Calculated properties

Q: What does r2SCAN+rVV10 give for Cl-substituted, OH-terminated amorphous InGaZnO₄ (rearranged, 1.7 OH nm⁻² replaced) (A = 1.16 nm² per surface cell) (remark: from a provisional projection; one patch of a glass that a learned potential made)?
A: The mean Cl-Ga ICOHP for added Cl bonded to 1 Ga is -7.01 eV and the average Cl–Ga ICOBI of added Cl atoms coordinated to 1 Ga is 0.87.

Q: What does r2SCAN+rVV10 give for GaAs(110) + 4.4 Cl/nm² (adsorbed on the bare surface) (A = 1.35 nm² per surface cell) (remark: a rebuilt layer, which a real surface needn't reach; from a provisional projection)?
A: The mean Cl-Ga ICOHP for added Cl bonded to 1 Ga is -6.40 eV and the average Cl–Ga ICOBI of added Cl atoms coordinated to 1 Ga is 0.87.